Calculated properties

Formula  Case  Method  Remark  Removal energy (at the easiest site found, with any ligands taken from the surface) [eV]
SrO-ended tetragonal SrTiO$_3$(001) after HBr adsorption at 9.9 per nm² on the bare surface  removal of one surface atom as SrBr2(g), 1.21 nm² surface cell  rev-vdW-DF2//r2SCAN+rVV10  not checked against measurements; a lower structure may exist; a rebuilt layer, which a real surface needn't reach; an upper bound  3.10